Q: What does LDA give for TaNbO₅ in Pm (at 4 GPa) (remark: doubtful)?
A: The shortest Ta–neighbor distance in the first coordination shell is 1.893 Å.

Q: What does r²SCAN give for TaNb₃Si₃Ge in Pm?
A: The shortest Ta–neighbor distance in the first coordination shell is 2.597 Å and the largest Ta–ligand distance in the first coordination shell is 2.783 Å.